In-Ga-Zn oxide (amorphous, 3:1:2 metal atomic ratio), O atom (bonded to 3 In and 1 Zn; 3.62 Å from the defect) at interstitial H (charge -1; as a hydroxyl; nearest metals Ga at 2.3 Å, In at 2.6 Å, In at 2.8 Å, In at 2.8 Å and Ga at 3.0 Å)
functional: LAK on r2SCAN geometries
remark: such values missed their lab check; a learned potential made the glass; it may ionize in a larger cell; metals trap two of the electrons, and in HSE06 such forms are almost never as stable as charge +1; the sign means little, as η is near 1
¹⁷O C_Q: 1.14 MHz

In-Ga-Zn oxide (amorphous, 2:3:1 metal atomic ratio), O atom (bonded to 2 In and 1 Zn; 3.23 Å from the defect) at an O vacancy holding one H (charge +1; as H on metal; the missing O was bonded to 2 Ga and 1 Zn; nearest metals Ga at 1.7 Å, Ga at 1.7 Å, Zn at 2.6 Å, Ga at 3.5 Å and Zn at 3.5 Å)
functional: HSE06 on r2SCAN geometries
remark: such values missed their lab check; a learned potential made the glass; includes a lasting rearrangement of the glass
¹⁷O C_Q: 5.53 MHz

non-crystalline In-Ga oxide of metal composition In:Ga = 2:1, O atom (bonded to 2 In and 2 Ga; 3.46 Å from the defect) at an O vacancy (charge +2; the missing O was bonded to 4 In; nearest metals In at 2.3 Å, In at 2.3 Å, In at 2.5 Å, In at 2.7 Å and Ga at 3.8 Å)
functional: HSE06 on r2SCAN geometries
remark: such values missed their lab check; a learned potential made the glass
¹⁷O C_Q: 3.56 MHz

non-crystalline Ga-Zn oxide of metal composition Ga:Zn = 5:1, O atom (bonded to 3 Ga at 1.84 to 1.92 Å), defect-free, melt-quenched sample 6
functional: r2SCAN with semicore states
remark: such values missed their lab check; a learned potential made the glass
¹⁷O C_Q: 6.71 MHz

non-crystalline In-Zn oxide of metal composition In:Zn = 5:1, O atom (bonded to 3 In and 1 Zn; 2.25 Å from the defect) at interstitial H (charge -1; as H on metal; nearest metals In at 1.7 Å, In at 2.5 Å, In at 3.1 Å, In at 3.3 Å and In at 3.4 Å)
functional: LAK on r2SCAN geometries
remark: such values missed their lab check; a learned potential made the glass; usually not the lowest form at this charge; includes a lasting rearrangement of the glass
¹⁷O C_Q: 3.68 MHz

In-Ga-Zn oxide (amorphous, 3:2:1 metal atomic ratio), O atom (bonded to 1 In and 2 Ga; 3.94 Å from the defect) at an O vacancy with two H 2.1 and 4.1 Å away (charge +2; as one H on metal and a hydroxyl; the missing O was bonded to 1 In and 2 Ga; the metals nearest to the vacant site are Ga at 2.4 Å, In at 2.5 Å, Ga at 2.6 Å, In at 3.2 Å and In at 3.3 Å)
functional: r²SCAN
remark: such values missed their lab check; a learned potential made the glass
¹⁷O C_Q: 6.10 MHz
quadrupole asymmetry parameter η: 0.09

non-crystalline Ga-Zn oxide of metal composition Ga:Zn = 1:5, O atom (bonded to 1 Ga and 3 Zn at 1.85 to 2.04 Å), defect-free, melt-quenched sample 5
functional: LAK on r2SCAN geometries
remark: such values missed their lab check; a learned potential made the glass
¹⁷O C_Q: -2.27 MHz

amorphous In-Ga oxide (In:Ga = 1:2), O atom (bonded to 1 In and 2 Ga at 1.83 to 2.11 Å) (the lower in coupling of 2 such), defect-free, quenched sample 7
functional: LAK on r2SCAN geometries
remark: such values missed their lab check; a learned potential made the glass
¹⁷O C_Q: 4.42 MHz

amorphous Ga-Zn oxide (Ga:Zn = 1:1), O atom (bonded to 1 Ga and 3 Zn; 3.04 Å from the defect) at an O vacancy (charge 0; the missing O was bonded to 1 Ga and 2 Zn; nearest metals Zn at 1.4 Å, Ga at 1.7 Å, Zn at 1.9 Å, Ga at 3.1 Å and Ga at 3.4 Å)
functional: HSE06 on r2SCAN geometries
remark: such values missed their lab check; a learned potential made the glass
¹⁷O C_Q: 3.12 MHz

In-Ga-Zn oxide (amorphous, 4:1:1 metal atomic ratio), O atom (bonded to 3 In and 1 Zn; 3.85 Å from the defect) at an O vacancy with one H 4.2 Å away (charge -1; as H on metal; the missing O was bonded to 1 In and 2 Ga; the metals nearest to the vacant site are Zn at 1.7 Å, In at 1.8 Å, In at 2.3 Å, In at 2.4 Å and Ga at 3.5 Å)
functional: LAK on r2SCAN geometries
remark: such values missed their lab check; a learned potential made the glass; metals trap two of the electrons, and in HSE06 such forms are almost never as stable as charge +1
¹⁷O C_Q: -1.97 MHz

amorphous In-Ga oxide (In:Ga = 1:5), O atom (bonded to 1 In and 2 Ga at 1.88 to 2.16 Å), defect-free, quenched sample 3
functional: r2SCAN with semicore states
remark: such values missed their lab check; a learned potential made the glass
¹⁷O C_Q: 6.60 MHz

glassy In2O3, O atom (bonded to 3 In at 2.04 to 2.17 Å) (the higher in coupling of 2 such), defect-free, melt-quenched sample 7
functional: LAK on r2SCAN geometries
remark: such values missed their lab check; a learned potential made the glass
¹⁷O C_Q: 5.09 MHz

amorphous In-Ga-Zn oxide (In:Ga:Zn = 10:1:1), O atom (bonded to 3 In and 1 Zn; 3.49 Å from the defect) at an O vacancy (charge +2; the missing O was bonded to 4 In; nearest metals In at 2.3 Å, In at 2.5 Å, In at 2.5 Å, In at 3.1 Å and In at 3.6 Å)
functional: LAK on r2SCAN geometries
remark: such values missed their lab check; a learned potential made the glass
¹⁷O C_Q: -1.67 MHz

non-crystalline In-Zn oxide of metal composition In:Zn = 2:1, O atom (bonded to 3 In and 1 Zn; 3.41 Å from the defect) at an O vacancy holding two H (charge 0; as two H on metals; the missing O was bonded to 1 In and 2 Zn; nearest metals Zn at 2.0 Å, In at 2.1 Å, Zn at 2.3 Å, In at 3.4 Å and In at 3.4 Å)
functional: LAK on r2SCAN geometries
remark: such values missed their lab check; a learned potential made the glass
¹⁷O C_Q: 2.97 MHz

amorphous Ga2O3, O atom (bonded to 3 Ga; 2.53 Å from the defect) at an O vacancy with one H 2.5 Å away (charge -1; as H on metal; the missing O was bonded to 3 Ga; the metals nearest to the vacant site are Ga at 1.1 Å, Ga at 1.6 Å, Ga at 2.5 Å, Ga at 3.1 Å and Ga at 3.4 Å)
functional: LAK on r2SCAN geometries
remark: such values missed their lab check; a learned potential made the glass; metals trap two of the electrons
¹⁷O C_Q: 5.04 MHz

non-crystalline Ga-Zn oxide of metal composition Ga:Zn = 1:2, O atom (bonded to 1 Ga and 2 Zn; to 2 Ga and 2 Zn without the defect; 3.68 Å from the defect) at an O vacancy (charge +2; the missing O was bonded to 1 Ga and 2 Zn; nearest metals Zn at 1.8 Å, Ga at 1.9 Å, Zn at 2.2 Å, Ga at 3.1 Å and Zn at 3.4 Å)
functional: HSE06 on r2SCAN geometries
remark: such values missed their lab check; a learned potential made the glass; includes a lasting rearrangement of the glass
¹⁷O C_Q: -5.02 MHz